Formula  Space group  Case  Theory  Result
Cr1 Mo1 O4  #12  -  r²SCAN+U  ΔG(*OH) 0.27 eV; overpotential for water oxidation to O₂ 0.42 V; ΔG_O* − ΔG_OH* 1.49 eV; absolute difference between 1.6 eV and the free energy change of the OH-to-O step 0.11 eV
La1 Mo1 O4  #14  face: (0 1 0)  r²SCAN+U  ΔG(*OH) -0.65 eV
Mn5 O8  #31  -  r²SCAN+U  ΔG(*OH) 1.00 eV; overpotential for water oxidation to O₂ 0.91 V; ΔG_O* − ΔG_OH* 2.14 eV; absolute difference between 1.6 eV and the free energy change of the OH-to-O step 0.54 eV
nickel metavanadate  #2  -  r²SCAN+U  ΔG(*OH) 2.58 eV; overpotential for water oxidation to O₂ 1.35 V; ΔG_O* − ΔG_OH* 2.36 eV